Computed values

a-InGaZnO (In:Ga:Zn = 3:1:1), O atom (bonded to 2 In and 1 Zn at 1.88 to 2.09 Å), defect-free quenched configuration #2 by r2SCAN (remark: such values missed their lab check; a learned potential made the glass) => oxygen-17 quadrupolar coupling C_Q 5.50 MHz, electric field gradient asymmetry parameter 0.55
Al adatom on free-standing graphene with a 21.8° tilt grain boundary of pentagon-heptagon pairs by HSE06+rVV10 on r2SCAN+rVV10 geometries (remark: not checked against measurements) => through-sheet diffusion barrier from where the atom lands 5.64 eV
InGaZnO4 [P2/m], Ga on Zn's site next to a vacancy of In, Ga and Zn ordered in rows, charge -2, on the In site with 6 O at 2.15 to 2.21 Å, atom: Ga with 5 O at 1.82 to 2.35 Å, part of the defect by r2SCAN => ground-state Bader charge of Ga 1.91 e, change in Ga Bader charge relative to the perfect crystal -0.02 e
Σ37 (750)[001] symmetric tilt grain boundary in fcc Al by r2SCAN + Landauer transport (remark: this method missed its lab check) => AR 0.378 fΩ m², average probability of electron reflection 34.3 %, Landauer conductance per unit cross-sectional area 0.9071 ×10¹⁵ S/m²
Σ13 (510)[001] symmetric tilt grain boundary in C11b WSi2 by r2SCAN => nearest-neighbor Si-Si distance (shortest) 2.43 Å, shortest silicon-tungsten distance 2.44 Å, nearest-neighbor W-W distance (shortest) 3.02 Å
CH$_3$I_ads → CH$_3$_ads + I_ads on silicon-terminated TaSi$_2$(10$\bar{1}$2) by harmonic transition-state theory on optB88-vdW//rev-vdW-DF2 (remark: the same calculation in rev-vdW-DF2 missed its lab check on barriers) => base-10 logarithm of the forward reaction rate constant in s⁻¹ at 200 °C 7.0, base-10 logarithm of the forward reaction rate constant in s⁻¹ at 300 °C 8.0, base-10 logarithm of the forward reaction rate constant in s⁻¹ at 400 °C 8.7, log10 γ at 300 °C, γ = reaction probability per gas-surface collision -2.4
isolated slab with 12 metal-atom layers built from bulk non-polar Pbcn Hf$_{0.5}$Zr$_{0.5}$O$_2$ in the (011) orientation, clean slab, Hf and Zr on alternating planes, indexed to a 4.9 × 5.7 × 5.2 Å bulk cell by r2SCAN+rVV10 (remark: not checked against measurements) => mean cation q$_{Bader}$ (cation layer 1 from the higher-E$_{vac}$ face) 2.57 e, mean cation q$_{Bader}$ (cation layer 2 from the higher-E$_{vac}$ face) 2.65 e, mean cation q$_{Bader}$ (cation layer 3 from the higher-E$_{vac}$ face) 2.68 e, mean cation q$_{Bader}$ (cation layer 4 from the higher-E$_{vac}$ face) 2.68 e, mean cation q$_{Bader}$ (cation layer 5 from the higher-E$_{vac}$ face) 2.68 e, mean cation q$_{Bader}$ (cation layer 6 from the higher-E$_{vac}$ face) 2.68 e
initially bare TiN(100), then modified (N replaced by 2 O: 5.6 per nm²), recoil ejection of O from the surface, O atom 0.02 Å below the topmost atom, with 2 O-Ti bonds to the surface, 11.93 eV recoil along the outward surface normal, 0.71 nm² cell, 0 K, single trajectory by r2SCAN molecular dynamics => local magnetic moment in the atomic spheres of the O at 43.87 fs 1.16 μB, local magnetic moment in the atomic spheres of the O at 53.8 fs 1.20 μB, local magnetic moment in the atomic spheres of the O at 64.36 fs 1.20 μB